{"compound": "(1 0 0)-oriented Ti4MoN4 surface", "space_group": "#87", "system": "t_film = 6.6 Å", "method": "DFT-HSE06", "remark": "doubtful: it includes the strain energy of another functional's geometry", "E_surf [J m⁻²]": 2.48}
{"compound": "UIr2Si2", "space_group": "P4/nmm", "system": "(100) surface, 8.1 Å film", "method": "PBEsol+SOC", "remark": "not the ground state", "E_surf [J m⁻²]": 2.09}